## WS2, doped with 10^20.5 cm⁻³ Ta, grown at 1100 °C with anion share 0.75 and 10^−3.5 bar of hydrogen, annealed at 425 °C
Our DFT code (r2SCAN) results
remark: hydrogen from H2 or its compound with the anion, whichever gives it the lower chemical potential
base-10 logarithm of the hole concentration per cm³: 20.50
log10 of the solubility limit in cm⁻³: 20.82
thermodynamic supersaturation: -0.237 eV

## Na-doped SnSe (10^16 cm⁻³) grown at 540 °C with an anion share of 1
HSE (33% exact exchange) defect energies in mass action results
base-10 logarithm of the hole concentration per cm³: 19.21
log₁₀ of the charge carried by compensating defects in e per cm³: 14.59

## 4H-SiC, doped with 10^20.7 cm⁻³ Al, grown at 2200 °C with anion share 0.8
Our DFT code (r2SCAN) results
base-10 logarithm of the hole concentration per cm³: 20.70
acceptor level above the valence band maximum: 0.160 eV
log10 of the solubility limit in cm⁻³: 20.62
thermodynamic supersaturation: 0.0782 eV

## P-doped ZnTe (10^18.5 cm⁻³) grown at 350 °C with an anion share of 0
VASP (PBEsol with hybrid band edges) results
base-10 logarithm of the hole concentration per cm³: 18.34
log₁₀ of the charge carried by compensating defects in e per cm³: 17.04
log10 of the solubility limit in cm⁻³: 17.12
thermodynamic supersaturation: 0.329 eV

## Na-doped SnS (10^18.8 cm⁻³) grown at 300 °C with an anion share of 0.7
VASP (PBEsol with hybrid band edges) results
base-10 logarithm of the hole concentration per cm³: 18.80
acceptor level above the valence band maximum: 0.00140 eV
thermodynamic supersaturation: -0.179 eV